When Sc-substituted wurtzite GaN (58.3% cation-site substitution) (zero external stress, random alloy modelled by one Sc28Ga20N48 SQS) is calculated with LDA (remark: not checked against measurements), the longitudinal bulk acoustic wave velocity along the c axis, open circuit is 6.91 km/s. We ran rev-vdW-DF2 on an ordered monolayer of the alcohol C8H18O (R-OH → RO* + ½ H2, R = octyl) on bare (111)-oriented copper surface (remark: this kind of calculation missed its lab check) and found that its coverage Γ of lowest E per molecule (tested at 3.64, 4.55 and 5.21) is 3.64 molecules/nm². When the reaction triazole → C2H2N3* + H* (by N-H scission, opening one of the surface's Si-O bonds; triazole = 1,2,4-triazole) on amorphous SiO2 film surface with an areal OH density of 4.1/nm² (1.45 nm² surface unit cell) is calculated with r2SCAN+rVV10 (remark: this method missed its lab check on barriers; one patch of a glass that a learned potential made; the slab has a lower form), the barrier height measured from the adsorbed state is 1.51 eV and the transition-state energy referenced to the reactants at infinite separation is 0.26 eV. We ran HSE06 ΔSCF on r2SCAN geometries on a nearest-neighbor Al(Ga)–Sn(Ga) pair in ZnGaInO4 (#10) (Ga and Zn ordered in rows, charge +1, atom: O with 1 Al at 1.83 Å, 1 Sn at 1.99 Å and 1 Zn at 2.03 Å, 1.8 Å from the defect) (remark: such values missed their lab check) and found that its O 1s core-level shift relative to the same site in the perfect crystal is 0.76 eV and its O 1s BE shift referenced to the mean over O sites in the pristine host is 1.03 eV. We ran r2SCAN+rVV10//rev-vdW-DF2 on *SiH3 → *SiH2 + *H on the Co/Si-terminated CoSi2(110) facet (remark: the same calculation in rev-vdW-DF2 missed its lab check) and found that its reaction barrier measured from the adsorbed reactant is 0.16 eV. We ran PBE0-D3(BJ) on the gas-phase reaction [InMe3]2 → 2 InMe3 and found that its Δ_dissH(298 K) is 32.5 kJ mol⁻¹ and its entropy change of the reaction at 298 K and 1 bar is 177 J/(mol K). We ran r2SCAN with HSE06 band edges on the point defect Ar(i) in cuprite (Cu2O) (at the chemical-potential limit giving the lowest formation energy, Δμ(Ar) = 0 eV (elemental reference)) (remark: a lower state may be missing; not checked against measurements) and found that its E_f(q = 0, E_F = E_VBM) is 3.48 eV. We ran ωB97M-V//ωB97X-D3(BJ) on the reaction MgF(OH)(g) + e⁻ → MgF⁻(g) + OH(g) (remark: not checked against measurements) and found that its 0 K thermochemical limit for the reaction is 3.24 eV. We ran r2SCAN on HSE06 geometries on the point defect Au(Zn) in ZnO (charge +2, spin 1/2, about Cs symmetry, nucleus: O with 1 Au at 2.03 Å and 3 Zn at 2.04 to 2.10 Å, 3.13 Å from the atom with the most spin) (remark: in a test radical the isotropic part was over 25% off the all-electron value) and found that its ¹⁷O A_iso is -2.96 MHz and its electron–nuclear dipolar coupling constant T for ¹⁷O (A∥ = A_iso + 2T) is -3.34 MHz. We ran r2SCAN+rVV10 on one Li atom on a free-standing 1H-MoS2 sheet with an isolated Mo vacancy (at the lowest-energy site) and found that its perpendicular distance from the mid-plane of the sheet is 0.00 Å, its Li Bader charge is 0.88 e, its Hirshfeld atomic spin moment, Li is 0.01 μB, its M_tot is 1 μB, its shortest Li–S interatomic distance is 2.50 Å and its shortest Li–Mo interatomic distance is 3.20 Å. When a C atom (in C5H7O2; bonded to H and 2 C) of reacted acetylacetone (enol) (split into C5H7O2 (on Hf) and H (on O)) on surface-hydroxylated m-HfO2(001) (7.6 OH_br/nm²) (at a coverage of 0.95/nm²) is calculated with PBEsol ΔSCF on r2SCAN+rVV10 geometries (remark: not checked against measurements; other products may be lower), the C 1s core-electron binding energy shift (ΔCEBE) from the C whose bonded neighbours are H and 2 C in gas-phase H(acac) is -1.11 eV. When a Ga atom (in C2H6Ga; bonded to 2 C, and to Ge of the surface) of reacted GaMe3 (split into C2H6Ga (on Ge) and CH3 (on Si)) on Si0.5Ge0.5(100)-(2×1), with one H on each dimer atom (coverage 0.82 per nm²) is calculated with HSE06 ΔSCF on r2SCAN+rVV10 geometries (remark: not checked against measurements; one random arrangement of the alloy; other products may be lower), the shift in gallium 2p3/2 core-electron binding energy (ΔCEBE) from Ga bonded to 3 C in the free Ga(CH₃)₃ molecule is -1.13 eV. When an O atom (of a hydroxyl; neighbours In at 2.18 Å (which has 6 O), In at 2.18 Å (5 O), In at 2.57 Å (6 O); H at 0.970 Å; 0.97 Å from the defect) at interstitial H (charge +1; as a hydroxyl; nearest metals In at 2.6 Å, In at 2.6 Å, In at 2.8 Å, In at 2.8 Å and In at 3.5 Å) in amorphous-phase In2O3 (broadening = 1 eV, energy calibrated to expt. ZnO peak) is calculated with r2SCAN with a full core hole (remark: not checked against measurements; a learned potential made the glass), the O K-edge σ_abs at peak 1 of 2 is 1.67 Mb and the cross section at the 2nd of 2 maxima in the O K-edge NEXAFS is 0.70 Mb. We ran ωB97M-V with measured sublimation enthalpies and rev-vdW-DF2's formation energy of the solid on the reaction Ni(dmap)2(g) + Si2H6(g) → NiSi2(s) + 2 CH3N(CH3)CH2C(CH3)O(g) + 4 H2(g) (dmap: 1-dimethylamino-2-propoxide) (remark: this method missed its lab check) and found that its 298 K reaction enthalpy is -0.88 eV. We ran rev-vdW-DF2 with HSE06 band edges on the point defect Mn(Zr) in t-ZrO2 (atoms exchanged with reservoirs of the pure elements) (remark: not checked against measurements) and found that its defect formation energy at mid-gap is 6.35 eV and its energetically most favorable charge state, Fermi level halfway between VBM and CBM is -1 e. We ran HSE06 (partly with r2SCAN force constants) + T-matrix and Boltzmann transport on C on N's site in beta-Si3N4 (P63/m) (2c (on the threefold axis) N site, neutral, 1 unpaired electron, 1e20 defects/cm³, averaged over directions) (remark: the same calculation in r2SCAN missed its lab check; leaves out scattering by the defect's spin or reorientation; this method makes the pure crystal's conductivity far too high) and found that its LTC at 300 K with the defect modelled solely by its mass difference ΔM is 203 W/mK and its κ_L (300 K, defect IFC perturbation only) is 175 W/mK. We ran HSE06 on O substituting for N in a stack of amorphous HfO2 sandwiched between TiN(111) electrodes, with 5.2 nm⁻² of excess O (3.6 Å deep in the electrode from interface 1, site with 6 Ti nearest neighbours, areal density 8.6×10¹³ cm⁻²) (remark: one site in one model; run without spin) and found that its Bader charge of the O atom is -1.48 e. When [As(HPO4)(OH)2]⁻ in aqueous solution (trigonal pyramidal, singlet, ligand bound by 1 phosphoryl O, protonated at phosphoryl O; ligand, in any protonation state: phosphate) is calculated with B3LYP-D4/C-PCM with no outer waters, the maximum harmonic frequency ω_max is 3746 cm^-1. We ran r2SCAN+rVV10 on brookite TiO2 (fully relaxed) (remark: this method missed its lab check; these methods wrongly put other TiO2 phases below rutile; the brookite cell's phonons weren't tested) and found that its relative energy (rutile = 0) is -15.7 meV per formula unit. When the reaction of Si(OH)3(OB(OH)2) with HF in water to yield BF(OH)2 and Si(OH)4 (undissociated solutes at 1 mol L⁻¹ in pure water, no explicit solvent molecules) is calculated with ωB97M-V/C-PCM//B3LYP-D4 (remark: ωB97M-V favors borates' fluorination far too much, to judge by measurements), the reaction free energy at 25 °C is -20.8 kJ mol⁻¹. We ran LAK on r2SCAN geometries on an In atom (bonded to 5 O; to 6 O without the defect; 2.40 Å from the defect) at an O vacancy (charge +2; the missing O was bonded to 3 In; nearest metals In at 2.4 Å, In at 2.6 Å, In at 2.9 Å, In at 2.9 Å and Zn at 3.2 Å) in amorphous oxide with a metal composition of In:Ga:Zn = 10:1:1 (remark: such values missed their lab check, which had only other elements; a learned potential made the glass) and found that its ¹¹⁵In quadrupolar coupling constant C_Q is -183 MHz. We ran r2SCAN+rVV10 on a top Ga atom (originally bonded to 3 O) carrying 2 OCH3 (the surface has 2 H on its O atoms) on β-Ga2O3 (010), clean surface (surface unit cell of 1.37 nm²) (remark: the surface is metastable, as it has a lower form) and found that its Bader charge of the Ga atom is 1.96 e, its total Bader charge of the ligands is -1.29 e, its Δz(Ga), outward positive is 0.28 Å, its bond length from the Ga atom to its nearest bonded surface atom is 1.82 Å and its number of unbroken bonds between the Ga atom and the surface is 2. We ran LDA on a 4-layer stack of MoSe2 in AbA BcB CaC AcA stacking (sites lettered from the bottom, anions in capitals) (remark: not checked against measurements; the LDA lacks long-range dispersion) and found that its areal binding energy per interlayer interface is 13.14 meV/Å². We ran HSE06 on the point defect Fe(B) in c-BN (net charge +1 e) (remark: from a small supercell, whose images affect the defect strongly) and found that its diagonal element of the isotropic on-site force-constant matrix of Fe is 43.5 eV/Å².